First-principles data

Crystal & Space group & Case & Functional & Result \\
\hline
BiZn₄Cr₃P₈O₂₈ & P1 & - & r2SCAN+U & computed bandgap energy 1.60 eV \\
HgYCsS₃ & Cmcm & (130) face & HSE06, as a correction to r2SCAN+rVV10 & IP (HSE06) 5.46 eV; electron affinity χ calculated with HSE06 2.34 eV \\